Compound & Symmetry & System & Functional & Result & expt. \\
\hline
(010) orthorhombic VPtNi surface & Imm2 & 9.1-Å-thick slab & PW91 & E_vac − EF 4.30 eV & - \\
(100) orthorhombic SnSi2CGe2 surface & Imm2 & 5.6-Å-thick slab & DFT (PBEsol) & E_vac − EF 4.78 eV & - \\
rhombohedral ScAl3O6 & R3 & - & DFT (PBEsol) & bulk elastic modulus 219 GPa & - \\
rhombohedral CuScAsCl & R3m & free-standing 2D crystal, 2 layers thick & PBE+D3(BJ) & density of states within about 0.2 eV of the Fermi energy 0.672 states/eV per atom; spin polarization near the Fermi level 18.91 %; highest spin moment of any atom 0.262 μ_B & - \\
zinc-blende GaAs & F-43m & - & HSE06@PBE & calculated electronic band gap 0.77 eV & band gap 1.4 eV (300 K) \\
trigonal In2GaSbAs2 & P3m1 & neutral V_Sb defect (next to 3 Ga and 1 In), 36-atom supercell & r2SCAN meta-GGA & highest spin moment of any atom 0.071 μ_B & - \\
(11-20) 2H-SiC surface & P6_3mc & H-terminated 10.8 Å slab & HSE06@PBE & calculated electronic band gap 3.75 eV & bulk SiC (2H, P63mc): band gap 3.3 eV (298 K, indirect, approximate) \\
beta-HgS & F-43m & - & PET-OMat-S+D3(BJ) (machine-learned potential) & formation energy from the elements -0.19 eV/atom & formation enthalpy -53.6 kJ/mol (metacinnabar, 298.15 K) \\